compound & system & theory & remark & average Bader charge per Si atom in the interlayer [e] & average Bader charge per N atom in the interlayer [e] & average Bader charge per Ti atom in the interlayer [e] \\
\hline
fcc rhodium(111) electrodes sandwiching roughly 10 Å of melt-quenched Ti$_{3}$SiN$_{4}$ & the lowest in energy of 3 small samples, listed from the bottom up, close-packed rows parallel, the two leads aligned & r²SCAN & a learned potential made the glass & 2.49 & -1.78 & 1.87 \\